Formula & Space group & System & Functional & Remark & Result \\
\hline
Co3Ni3Si2 & R3m & - & r²SCAN+SOC & - & magnetocrystalline anisotropy constant 0.22 MJ/m³; magneto-crystalline anisotropy energy E$_{MCA}$ 0.023 meV per magnetic atom; anisotropy field B$_{a}$ 0.71 T; magnetic hardness parameter κ 0.68; BH_max limit 117 kJ/m³ \\
InO & I4/mmm, no. 139 & - & r²SCAN shifted to the HSE06 gap & - & α$_{dir}$(589 nm) 4.3 per μm \\
InTeSe & P21/c & - & r²SCAN+rVV10 and r²SCAN & - & polaron-renormalised hole mass 0.54 m₀ \\
C49-TiSi2 on Ga2AsP(001) & - & - & r²SCAN with HSE06 band edges & this method failed a lab check: a barrier's change between two contacts on one III–V crystal; this method failed a lab check: a barrier's change between two nitrides or other such compounds on Si or Ge & barrier height Φ$_{Bn}$ 1.23 eV; barrier height Φ$_{Bp}$ 0.58 eV \\
Ba(OH)Cl & Pnma & electrons & HSE06+SOC & - & max. power factor/τ (Seebeck magnitude ≥ 100 μV/K, T = 300 K) 3.1 ×10¹⁰ W/(m K² s); max. power factor/τ (Seebeck magnitude ≥ 100 μV/K, T = 600 K) 11 ×10¹⁰ W/(m K² s) \\
Zr6IrAu & I4/mmm & - & DFT (r2SCAN) & - & size of the Au NMR quadrupolar coupling C$_{Q}$ 280 MHz; position of the highest-frequency peak in the gold NQR spectrum 140 MHz \\
AgCuHgGeS4 & I-4 & - & GW (G0W0 from HSE06) & - & calculated energy gap 1.32 eV \\
Cr$_{3}$Ni$_{4}$Rh$_{4}$ & Immm, no. 71 & - & DFT (r2SCAN) & - & first-neighbor distance r(Ni–Ni) 2.51 Å; shortest Ni–Rh distance 2.52 Å; shortest Cr–Ni distance 2.55 Å; shortest Cr–Rh distance 2.56 Å \\
SrIrO$_{4}$ & Cmc2$_{1}$, no. 36 & 193Ir Mössbauer resonance & DFT (r2SCAN) & - & Ir quadrupole splitting -3.58 mm/s; Ir-site V$_{zz}$ -20.6 ×10²¹ V/m²; asymmetry parameter η of the Ir EFG tensor 0.89 \\
La2Ni3IrGe4 & P-4m2 & - & DFT (r2SCAN) & - & Curie temperature 95 K \\
Ba$_{6}$RhPd$_{2}$Au & R3, no. 146 & - & DFT (r2SCAN) & - & Rh-site V$_{zz}$ -1.46 ×10²¹ V/m²; asymmetry parameter η of the Rh EFG tensor 0.00; Au-site V$_{zz}$ -7.80 ×10²¹ V/m²; asymmetry parameter η of the Au EFG tensor 0.00; size of the Au NMR quadrupolar coupling C$_{Q}$ 103 MHz; position of the highest-frequency peak in the gold NQR spectrum 51.6 MHz \\
C2/c Y$_{2}$MoO$_{6}$(100)/Fd$\bar{3}$m MgIn$_{2}$S$_{4}$(100) heterojunction & - & - & r²SCAN+rVV10 with HSE06 band edges & this method missed its lab check & valence band discontinuity ΔE$_{v}$ (positive if higher in the film) -0.50 eV; conduction band discontinuity ΔE$_{c}$ (positive if higher in the film) 0.10 eV \\
Na$_{2}$SO$_{3}$ & P$\bar{3}$, no. 147 & at T = 300 K & DFT (r2SCAN) & - & lattice thermal conductivity along the a axis within a single 100 nm grain 1.4 W/m·K; b-axis κ$_{ph}$ within one 100 nm crystallite 1.4 W/m·K; lattice thermal conductivity κ$_{L}$ of an individual 100 nm crystallite along the c axis 1.0 W/m·K \\
RbK₂Te₃ & Cmcm & - & r²SCAN+rVV10 & - & T$_{lum}$ (film thickness 10 nm) 81 % \\
SrYAuSe$_{3}$ & Cmcm, no. 63 & 197Au Mössbauer resonance & r²SCAN+rVV10 & - & Au quadrupole splitting 1.18 mm/s; Au-site V$_{zz}$ 10.1 ×10²¹ V/m²; asymmetry parameter η of the Au EFG tensor 0.81 \\
CoIr$_{6}$Zn & C2/m, no. 12 & - & r²SCAN+SOC & - & magnetocrystalline anisotropy constant 0.53 MJ/m³; magneto-crystalline anisotropy energy E$_{MCA}$ 0.37 meV per magnetic atom \\
Na$_{3}$Pu$_{2}$SbSe$_{6}$ & C2/m, no. 12 & - & hybrid DFT (HSE06) & - & calculated min. direct gap 2.43 eV \\
Ba2OSe & Pmn21 & O on Se's site, in the growth that favours it most & r²SCAN+rVV10 with HSE06 band edges & - & formation energy in the +1 charge state with the Fermi level at the valence band maximum -0.04 eV; formation energy in the 0 charge state with the Fermi level at the valence band maximum 0.39 eV \\
LaMn$_{4}$Al$_{8}$ & I4/mmm, no. 139 & - & r²SCAN+SOC & - & manganese orbital moment m$_{orb}$ for S ∥ c 0.020 μ_B; Mn orbital magnetic moment (spin quantization axis along a) 0.013 μ_B \\
HgCd$_{2}$SeS$_{2}$ & Cmc2$_{1}$, no. 36 & - & r²SCAN+rVV10 and r²SCAN & - & polaron-renormalised hole mass 1.2 m₀ \\
WSTe on PbI2 & - & - & r²SCAN+rVV10 & - & interface dipole 0.002 eV \\
Y2MgCo2 & C2/c & - & DFT (r2SCAN) & - & energy width of the spin-wave spectrum 649 meV; maximum magnon propagation speed 78 km s⁻¹; slowest magnon speed 48 km s⁻¹ \\
Bi$_{4}$Au$_{3}$O$_{12}$ & Im$\bar{3}$, no. 204 & - & DFT (r2SCAN) & - & Au-site V$_{zz}$ 15.0 ×10²¹ V/m²; asymmetry parameter η of the Au EFG tensor 0.18 \\
SrMgAuGe$_{2}$ & I$\bar{4}$m2, no. 119 & - & DFT (r2SCAN) & - & Au-site V$_{zz}$ -5.63 ×10²¹ V/m²; asymmetry parameter η of the Au EFG tensor 0.00; size of the Au NMR quadrupolar coupling C$_{Q}$ 74.5 MHz; position of the highest-frequency peak in the gold NQR spectrum 37.3 MHz \\